Simulation summary

Calculations on a Nb$_{\mathrm{Ta}}$ center in PtTaS$_{2}$Se$_{2}$ in P3m1 (sublattice concentration 1/4) with rVV10 yield a substitution energy of -0.15 eV.
Calculations on a W$_{\mathrm{Mo}}$ center in CrMo$_{2}$VN$_{4}$ in P-6m2 (sublattice concentration 1/8) with DFT (r2SCAN) yield a substitution energy of 0.42 eV.
Calculations on an Ir$_{\mathrm{Mg}}$ center in wurtzite-derived Mg$_{2}$PN$_{3}$ (sublattice concentration 1/12) with SevenNet-0+D3(BJ) (machine-learned potential) yield a substitution energy of 5.03 eV.
Calculations on a C$_{\mathrm{S}}$ center in Bi$_{2}$La$_{3}$S in P-3m1 (sublattice concentration 1/4) with DFT (r2SCAN) yield a substitution energy of 5.04 eV.
With DFT-PBEsol, we obtain for Al substituting for Mo in MoAs2 in C2/m (1 in 12) a substitution energy of 1.44 eV.
Calculations on Pt substituting for Ru in Ru2Cl5I in Amm2 (1 in 8) with DFT (r2SCAN) (remark: doubtful: it includes the strain energy of another functional's geometry) yield a substitution energy of 0.71 eV.
Calculations on a Zn$_{\mathrm{Mg}}$ center (site 3 of 5) in ScMg$_{15}$ in P-6m2 (sublattice concentration 1/45) with DFT (LDA) (remark: doubtful: it includes the strain energy of another functional's geometry) yield a substitution energy of -0.06 eV.
Calculations on a Pt$_{\mathrm{Rh}}$ center in BiRhSe in P2$_{1}$3 (sublattice concentration 1/8) with DFT (LDA) (remark: doubtful: it includes the strain energy of another functional's geometry) yield a substitution energy of 0.23 eV.
With DFT (r2SCAN), we obtain for a Ti$_{\mathrm{Cr}}$ center in VCr$_{3}$MgS$_{8}$ in R3m (sublattice concentration 1/6) a substitution energy of -1.94 eV.
With SevenNet-0 (machine-learned potential), we obtain for a Mn$_{\mathrm{Ni}}$ center in Ni$_{2}$Pt$_{9}$Rh in P4/mmm (sublattice concentration 1/8) a substitution energy of -0.88 eV.
With PET-OMat-S+D3(BJ) (machine-learned potential), we obtain for a Cd$_{\mathrm{Ga}}$ center (site 4 of 6) in Ga$_{2}$PSb in P1 (sublattice concentration 1/12) a substitution energy of 0.86 eV.
With PET-OMAD-S (machine-learned potential), we obtain for a Ga$_{\mathrm{Al}}$ center in AlPtLa$_{2}$ in R3m (sublattice concentration 1/8) (remark: doubtful: it relaxed to a cell whose proportions differ from the given one's by over 8%) a substitution energy of -0.28 eV.
With DFT (r2SCAN), we obtain for a Pd$_{\mathrm{Pt}}$ center in Al$_{4}$Pt$_{3}$Rh in R3 (sublattice concentration 1/12) a substitution energy of 0.29 eV.
Calculations on a Sn$_{\mathrm{Zr}}$ center in Zr$_{2}$Y$_{3}$N$_{4}$ in P-3m1 (sublattice concentration 1/8) with MACE-MPA-0 (machine-learned potential) yield a substitution energy of 5.61 eV.
Calculations on a Co$_{\mathrm{Ni}}$ center in NiV$_{7}$ in Im-3m (sublattice concentration 1/4) with BEEF-vdW yield a substitution energy of -0.20 eV.
Calculations on a Tl$_{\mathrm{Al}}$ center in Al$_{2}$NiSr in Cmcm (sublattice concentration 1/16) with MS-B86bl (remark: doubtful: it includes the strain energy of another functional's geometry) yield a substitution energy of 0.51 eV.